DFT results

Within rev-vdW-DF2, a 0°-aligned WS2 bilayer undergoing interlayer slip from AbA-BcB to AbA-CaC stacking (under a vertical pressure of 1 GPa, sites lettered from the bottom, anions in capitals) (remark: not checked against measurements; this method probably binds layers somewhat too strongly) is found to have a sliding energy barrier of 21.31 meV per unit cell and an area-normalized sliding barrier of 2.448 meV/Å².
Within r2SCAN+rVV10, an antiparallel bilayer of GaSe-type InS on SnSe2 sliding from AbC AccA to AbC BaaB stacking (sites lettered from the bottom, anions in capitals, strained to a common lattice) (remark: not checked against measurements) is found to have an activation energy for interlayer sliding from AbC AccA stacking of 18.71 meV per unit cell, a sliding barrier per area out of AbC AccA stacking of 1.469 meV/Å², a sliding barrier per unit cell out of AbC BaaB stacking of 13.90 meV per unit cell and an interlayer shear strength (τ_max) starting from AbC AccA stacking of 306 MPa.